Task: estimate the DFT-PBEsol result for trigonal WTiSiC₃ [P3m1].
Answer: enthalpy of formation 0.14 eV/atom